First-principles data

Task: estimate the HSE06-D3(BJ)//r2SCAN+rVV10 result for the etch step (*Si)3SiF + NH3(g) → (*Si)3Si(NH2) + HF(g) (NH3 replacing F) on F-covered Si(111) with one adatom bound to each topmost Si (1.15 nm² surface cell) (remark: its k-points omit Γ, so the gap may be too wide).
Answer: calculated electronic gap of the starting thin slab model, counting surface states 1.74 eV, pre-reaction highest occupied energy level of the slab with respect to vacuum -7.18 eV, position of the slab's lowest empty level prior to reaction, with the vacuum level set to zero -5.44 eV, calculated HOMO–LUMO gap of the thin slab after the step (including surface states, any gaseous product removed) 1.75 eV, highest occupied energy level of the slab relative to vacuum after the reaction step and removal of any gaseous product -6.63 eV and lowest unoccupied energy level of the slab relative to vacuum after the reaction step and removal of any gaseous product -4.89 eV

Task: estimate the HSE06-D3(BJ)//r2SCAN+rVV10 result for the etch step (*O)3TiF + HCl(g) → (*O)2TiClF···*OH (HCl adding across the Ti-O back bond; Ti in place of the reacting Si atom) on α-cristobalite SiO2(101) surface with 4.9 single silanols/nm² (1.63 nm² surface cell).
Answer: calculated electronic gap of the starting thin slab model, counting surface states 6.39 eV, pre-reaction highest occupied energy level of the slab with respect to vacuum -9.16 eV, position of the slab's lowest empty level prior to reaction, with the vacuum level set to zero -2.77 eV, calculated thin-slab band gap including surface states at the transition state 5.28 eV and calculated electronic gap of the thin slab model with surface-bound products, counting surface states 5.46 eV

Q: What does HSE06-D3(BJ)//r2SCAN+rVV10 give for the etch step (*N)2(*NH)Si(NH2) + H2O(g) → (*N)2Si(NH2)(OH) + *NH2 (H2O breaking the Si-N back bond (to *NH)) on amorphous Si3N4 surface terminated with 4.3 NH2 and 4.3 NH per nm² (scission of the 1.71 Å bond at the Si with starting Si-N bonds of 1.71, 1.71, 1.81 and 1.85 Å, in-plane cell area 1.16 nm²) (remark: one patch of a glass that a learned potential made; one site of one small amorphous model; the surface is metastable, as it has a lower form)?
A: The calculated electronic gap of the starting thin slab model, counting surface states is 4.34 eV, the pre-reaction highest occupied energy level of the slab with respect to vacuum is -5.17 eV and the position of the slab's lowest empty level prior to reaction, with the vacuum level set to zero is -0.83 eV.